Computed values

DFT (r2SCAN) run on SrCa2YS4 (space group #10) finished: atomic volume = 23.4 Å³/atom
DFT (r2SCAN) run on AuAlCr4S8 (space group #216) finished: formation energy = -0.99 eV atom⁻¹
r2SCAN+U shifted to the HSE06 gap run on MgNi2O4 (space group #88) finished: refractive index extrapolated to infinite wavelength = 2.41, ε_inf = 5.83, index of refraction n for 589 nm light = 2.75, Δn (long-wavelength limit) = 0.088, refractive-index anisotropy at 589 nm = 0.016, direct absorption onset at α = 1 μm⁻¹ = 2.41 eV
DFT (r2SCAN) run on LiEuIrH6 (space group #216) finished: C11 = 78.2 GPa, C12 = 25.1 GPa, C44 = 4.4 GPa
r2SCAN+rVV10 run on MgTi8S16 (space group #164) finished: reflectance dip wavelength = 410 nm, dip reflectance = 23 %
hybrid DFT (HSE06) run on Y2HgI2 (space group R-3m) finished: calculated band gap including spin-orbit coupling = 0.00 eV
DFT (r2SCAN) run on BaZnAsO (space group #164) finished: atomic volume = 21.8 Å³/atom
DFT (r2SCAN) run on titanium dodecaberyllide (space group #139) finished: C11 = 370 GPa, C12 = -5.8 GPa, C13 = 31.3 GPa, C33 = 308 GPa, C44 = 138 GPa, C66 = 123 GPa